Computed values

According to rMS-RPBEl, TiMo$_{3}$CN$_{3}$ (space group Pm$\bar{3}$m) has an enthalpy of formation of -0.29 eV/atom. At the r2SCAN level, Au$_{2}$AgPd$_{3}$In$_{2}$ (space group C222) shows a N(E) within ~0.2 eV of E$_{F}$ of 0.332 states/eV per atom, an isotropic shear modulus μ (Hill approximation) of 29.76 GPa, a VRH Young's modulus of 83.32 GPa, a Poisson's ratio ν$_{H}$ in the Hill approximation of 0.400, a longitudinal sound speed in the polycrystalline material of 3.731 km/s and a transverse wave speed c$_{T}$ in a polycrystalline solid of 1.526 km/s. According to PET-MAD-S 1.6 (machine-learned potential), Sc$_{2}$SnTe (space group R3m) has a bulk modulus K of 57 GPa. According to LDA, In$_{2}$SbN (space group P$\bar{4}$m2) has a N(E) within ~0.4 eV of E$_{F}$ of 0.444 states/eV per atom. According to HSE06, KAuSe$_{2}$ (space group P4/mbm) (-2% biaxial strain in the (100) plane) has a calculated VBM–CBM gap of 1.77 eV. According to TM, BaY$_{2}$S$_{3}$ (space group P$\bar{3}$m1) has a calculated VBM–CBM gap of 0.00 eV. According to r2SCAN, TaPt$_{5}$ (space group Cmmm) (at 4 GPa) has a lattice parameter a of 3.914 angstrom, a b-axis lattice constant of 11.78 angstrom, a cell length c of 3.988 angstrom, a calculated density of 20.88 g cm⁻³, a nearest-neighbor distance averaged over all atoms of 2.728 angstrom and a d$_{min}$(Ta–first shell) of 2.708 angstrom. At the HSE06 level, AlRhF6 (space group R-3) (-1.5% uniaxial strain along [1-100]) shows a calculated VBM–CBM gap of 4.39 eV. According to TM, TaMoRu3Co3 intermetallic (space group P4mm) has an enthalpy of formation of -0.08 eV/atom. According to r2SCAN50, Mg$_{5}$CdO$_{6}$ (space group Amm2) (on the lattice of Mg5ZnO6) has a calculated lowest direct band-gap energy E$_{dir}$ of 7.486 eV. At the evGW0@r2SCAN level, Rb$_{2}$InBiBrCl$_{5}$ (space group P1) shows a calculated VBM–CBM gap of 4.05 eV. According to LDA, In$_{5}$GaS$_{8}$ (space group I$\bar{4}$) (at 2 GPa) has a N(E) within ~0.4 eV of E$_{F}$ of 0.240 states/eV per atom. At the r2SCAN level, In3AlAs4 (space group R3m) (+2.4% uniaxial strain along [11-20], other dimensions held) (remark: without LO-TO splitting) shows an ω$_{max}$(Γ) of 352 cm^-1. At the r2SCAN level, rubidium potassium scandium chloride (RbK2ScCl6) (space group R-3) shows a lowest Γ-point phonon frequency excluding acoustic modes (imaginary reported as negative) of 59.00 cm^-1, an average high-frequency dielectric constant of 2.445, a n$_{avg}$ (long-wavelength limit, mean over directions) of 1.564 and an optical birefringence (extraordinary minus ordinary) of 0.016. At the HSE06 level, Rh$_{5}$Ni (space group P4/mmm) (at 4 GPa) shows a lowest Γ-point phonon frequency excluding acoustic modes (imaginary reported as negative) of 101.9 cm^-1. According to MS-PBEl, LaSc$_{2}$Zn (space group P4/mmm) has a N(E) within ~0.2 eV of E$_{F}$ of 1.212 states/eV per atom. According to PBEsol, Ti3NbPd2 (space group P4/mmm) has a bulk modulus K of 160 GPa. At the HSE06 level, TaRhNi$_{2}$ (space group P4/mmm) shows a calculated VBM–CBM gap of 0.00 eV. According to r2SCAN, Cd2AlBiO6 (space group R3) has a lowest Γ-point phonon frequency excluding acoustic modes (imaginary reported as negative) of 87.52 cm^-1. According to HSE06, BeCdZn2Se4 (space group Cm) has a calculated lowest direct band-gap energy E$_{dir}$ of 2.390 eV. At the r2SCAN level, dimolybdenum trioxide (space group R$\bar{3}$c) (+0.5% uniaxial strain along [11-20]) (remark: without LO-TO splitting) shows an ω$_{max}$(Γ) of 719 cm^-1. According to vdW-DF, CaAg$_{5}$ (space group F$\bar{4}$3m) has a cell volume per atom of 21.8 Å³ per atom. At the GFN1-xTB (tight binding) level, Cu2ZnI4 (space group I-42m) shows a lowest Γ-point phonon frequency excluding acoustic modes (imaginary reported as negative) of 54.98 cm^-1. According to r2SCAN+SOC, Y$_{2}$LuRu$_{2}$In (space group I4/mmm) has a cell volume per atom of 21.4 Å³ per atom.